Computed values

Task: estimate the optB88-vdW result for HfTi4Se10 (P-3m1).
Answer: N(E) within ~0.4 eV of E_F 0.285 states/eV per atom

Q: What does PBE give for a neutral Si vacancy in WSiC2 (P63mc) (32-atom cell)?
A: The N(E) within ~0.4 eV of E_F is 0.344 states/eV per atom.

Q: What does r2SCAN give for Li2ScTa (Pmm2)?
A: The N(E) within ~0.4 eV of E_F is 0.703 states/eV per atom.

Task: estimate the LDA result for a Zr-for-Ti substitution (ZrTi) in β-TiCl3 (25% Zr).
Answer: N(E) within ~0.4 eV of E_F 0.488 states/eV per atom

Task: estimate the PBEsol result for MnFeNi6 (P4/mmm).
Answer: N(E) within ~0.4 eV of E_F 0.815 states/eV per atom, spin polarization P close to the Fermi level -21.91 % and largest on-site spin moment 3.127 Bohr magnetons

Q: What does PBE give for a neutral O vacancy (next to 2 Nb) in ZrNbO4 (P-4m2) (24-atom cell)?
A: The N(E) within ~0.4 eV of E_F is 0.345 states/eV per atom.

Q: What does PBEsol give for a N-for-O substitution (NO) in CuBiOTe (P4/nmm) (12.5% N)?
A: The N(E) within ~0.4 eV of E_F is 0.167 states/eV per atom.

Task: estimate the r2SCAN+SOC result for the neutral N self-interstitial (N_i) in WV6N7 (R-3) (28-atom cell).
Answer: N(E) within ~0.4 eV of E_F 0.478 states/eV per atom

Task: estimate the PBE result for a neutral B interstitial defect (B_i) in Ag9InSnSb (P4mm) (24-atom cell).
Answer: N(E) within ~0.4 eV of E_F 0.290 states/eV per atom

Task: estimate the PBE result for a neutral B interstitial in WB (C2/c) (32-atom cell).
Answer: N(E) within ~0.4 eV of E_F 0.304 states/eV per atom

Task: estimate the revPBE result for Au substituting for Mg (12-fold site) in Mg2In (P-62m) (5.56% Au).
Answer: N(E) within ~0.4 eV of E_F 0.395 states/eV per atom

Q: What does PBEsol give for TaNbWSi6 (P2)?
A: The N(E) within ~0.4 eV of E_F is 0.300 states/eV per atom.

Q: What does PW91 give for a C-for-N substitution (CN) (next to 4 Nb and 2 Ta) in TaNbN2 (Pmm2) (1 in 16) (remark: doubtful: the average over energy may be far from the value at the Fermi level itself, and can even change the other way)?
A: The N(E) within ~0.4 eV of E_F is 0.172 states/eV per atom.

Task: estimate the PBE result for HfNb3O8 (C222) (remark: doubtful).
Answer: N(E) within ~0.4 eV of E_F 0.702 states/eV per atom

Task: estimate the PBE result for a neutral H interstitial defect (H_i) in PbCdTe2 (R-3m) (28-atom cell).
Answer: N(E) within ~0.4 eV of E_F 0.142 states/eV per atom

Q: What does r2SCAN give for a neutral vacancy on the Bi sublattice (VBi) in Laves phase CsBi2 (Fd-3m) (24-atom cell) (remark: doubtful)?
A: The N(E) within ~0.4 eV of E_F is 0.351 states/eV per atom.